{"formula": "In2S3/In2S3 bilayer with α-In2Se3-type layers, octahedral sides outward and stacking sequence AcBbA BcCaB", "case": "under a normal load of 4 GPa, stacking sequence read from the bottom, uppercase = anion", "xc": "DFT-LDA", "remark": "not checked against measurements; a layer's own planes slip at some shifts, so it may keep its form only by symmetry", "VBM energy with the top-side vacuum level set to zero [eV]": -7.206, "CBM energy referenced to the top-surface vacuum level [eV]": -6.245}
{"formula": "6-layer stack of BN in Ab Bc Ab Bc Ca Ab stacking", "case": "stacking listed bottom to top, anions in uppercase", "xc": "rev-vdW-DF2", "remark": "not checked against measurements", "VBM energy with the top-side vacuum level set to zero [eV]": -5.621, "CBM energy referenced to the top-surface vacuum level [eV]": -1.599}